{"compound": "LaYbSn", "space_group": "I4/mmm", "method": "DFT-r2SCAN", "mean interband ε2 from 800 to 2500 nm": 22}
{"compound": "SrNbO2N", "space_group": "P42/mcm", "method": "DFT-r2SCAN", "distance to the next valence band [eV]": 0.00}